Simulation summary

- aqueous cleavage of the Si-O bond of SiF3-OAs(OH)2 (a cluster model of arsenic-doped oxide) by F⁻, 3 extra explicit H2O, [etchant] = 1 M, associative pathway: ωB97M-V/SMD//B3LYP-D4 (remark: this method missed its lab check) electronic energy of the reactant complex relative to the separated reactants -52.6 kJ/mol, electronic energy of the first transition state relative to the separated reactants (Si-F forms) -53.2 kJ/mol, electronic energy of the first intermediate relative to the separated reactants (adduct) -108.1 kJ/mol, electronic energy of the second transition state relative to the separated reactants (Si-O forms) -85.4 kJ/mol, electronic energy of the second intermediate relative to the separated reactants (adduct) -112.4 kJ/mol, electronic energy of the third transition state relative to the separated reactants (3 H transfers) -67.8 kJ/mol
- the aqueous cleavage of the Ga-O bond of Ga(OH)F(H2O)-OGa(OH)2(H2O) (a cluster model of Ga2O3) by HF, 3 further explicit waters, etchant at 1 mol/L, a path on which the metal first binds the new group: ωB97M-V/SMD//B3LYP-D4 (remark: this method missed its lab check; includes the metal's uptake of water; the metal may hold too few waters; forms with a further bridge, which can be much lower, were left out) electronic energy of the reactant complex relative to the separated reactants -66.2 kJ/mol, electronic energy of the first transition state relative to the separated reactants (Ga-F forms and 2 H transfers) -54.6 kJ/mol, electronic energy of the intermediate relative to the separated reactants (with the bond whole and a new group other than water on the metal) -127.6 kJ/mol, electronic energy of the second transition state relative to the separated reactants (Ga-O breaks) -82.2 kJ/mol, electronic energy of the product complex relative to the separated reactants -86.5 kJ/mol
- the aqueous cleavage of the Ta-N bond of TaO(OH)2-NHTaO(OH)2 (a cluster model of the oxidised surface of a nitride of Ta) by HF, 3 further explicit waters, etchant at 1 mol/L, a path on which the metal first binds the new group: ωB97M-V/SMD//B3LYP-D4 (remark: this method missed its lab check; includes the metal's uptake of water; the metal may hold too few waters; forms with a further bridge, which can be much lower, were left out) electronic energy of the reactant complex relative to the separated reactants -178.3 kJ/mol, electronic energy of the first transition state relative to the separated reactants (Ta-F forms and H transfer) -41.5 kJ/mol, electronic energy of the intermediate relative to the separated reactants (with the bond whole and a new group other than water on the metal) -147.5 kJ/mol, electronic energy of the second transition state relative to the separated reactants (Ta-N breaks) -3.2 kJ/mol, electronic energy of the product complex relative to the separated reactants -263.3 kJ/mol
- aqueous cleavage of the Si-O bond of Si(OH)2-O in the ring Si(OH)2O(Si(OH)2O) (a cluster model of strained SiO2) by OH⁻, 3 extra explicit H2O, [etchant] = 1 M, associative pathway: ωB97M-V/SMD//B3LYP-D4 (remark: this method missed its lab check) electronic energy of the reactant complex relative to the separated reactants -124.2 kJ/mol, electronic energy of the first transition state relative to the separated reactants (Si-O forms and 2 H transfers) -69.3 kJ/mol, electronic energy of the intermediate relative to the separated reactants (adduct) -149.2 kJ/mol, electronic energy of the second transition state relative to the separated reactants (Si-O breaks) -145.7 kJ/mol, electronic energy of the product complex relative to the separated reactants -194.4 kJ/mol
- the aqueous cleavage of the Si-O bond of Si(OSiH3)2(OCH3)-OSiH3 (a cluster model of SiO2) by HF2⁻, 3 further explicit waters, etchant at 1 mol/L, associative path: ωB97M-V/SMD//B3LYP-D4 (remark: this method missed its lab check) electronic energy of the reactant complex relative to the separated reactants -33.2 kJ/mol, electronic energy of the first transition state relative to the separated reactants (Si-F forms) -23.9 kJ/mol, electronic energy of the intermediate relative to the separated reactants (adduct) -49.5 kJ/mol, electronic energy of the second transition state relative to the separated reactants (Si-O breaks and H transfer) -20.5 kJ/mol, electronic energy of the product complex relative to the separated reactants -70.6 kJ/mol
- acetic acid-assisted cleavage of the Si-Si bond in the Si model cluster SiH(SiH₃)₂-SiH₃ by HF in water, 3 extra explicit H2O, [preassociated etchant] = 1 M, associative mechanism: ωB97M-V/SMD//B3LYP-D4 (remark: this method missed its lab check) electronic energy of the reactant complex relative to the separated reactants -26.3 kJ/mol, electronic energy of the first transition state relative to the separated reactants (Si-F forms and 3 H transfers) 38.2 kJ/mol, electronic energy of the intermediate relative to the separated reactants (adduct) 25.7 kJ/mol, electronic energy of the second transition state relative to the separated reactants (Si-Si breaks and H transfer) 75.7 kJ/mol, electronic energy of the product complex relative to the separated reactants -94.0 kJ/mol
- aqueous cleavage of the Ga-O bond of Ga(OH)2(H2O)-OZn(OH)(H2O)2 (a cluster model of an oxide of In, Ga, Zn or Sn, such as IGZO or ITO) by oxalic acid, 3 added explicit waters, c(etchant) = 1 mol/L, via initial addition of the new group to the metal: ωB97M-V/SMD//B3LYP-D4 (remark: this method missed its lab check; includes the metal's uptake of water; the metal may hold too few waters; forms with a further bridge, which can be much lower, were left out) electronic energy of the reactant complex relative to the separated reactants -119.5 kJ/mol, electronic energy of the first intermediate relative to the separated reactants (with the bond whole and a new group other than water on the metal) -128.1 kJ/mol, electronic energy of the second intermediate relative to the separated reactants (with the bond whole and a new group other than water on the metal) -151.5 kJ/mol, electronic energy of the third transition state relative to the separated reactants (H transfer) -121.8 kJ/mol, electronic energy of the third intermediate relative to the separated reactants (with the bond whole and a new group other than water on the metal) -123.8 kJ/mol, electronic energy of the product complex relative to the separated reactants -124.2 kJ/mol
- Si–H bond scission by F⁻(aq) in the silicon model cluster SiH(SiH₃)₂–H, 2 extra explicit H2O, [etchant] = 1 M, associative pathway: ωB97M-V/SMD//B3LYP-D4 (remark: this method missed its lab check) electronic energy of the reactant complex relative to the separated reactants -26.0 kJ/mol, electronic energy of the first transition state relative to the separated reactants (Si-F forms) -5.2 kJ/mol, electronic energy of the intermediate relative to the separated reactants (adduct) -16.1 kJ/mol, electronic energy of the second transition state relative to the separated reactants (Si-H breaks and H transfer) 60.8 kJ/mol, electronic energy of the product complex relative to the separated reactants -56.6 kJ/mol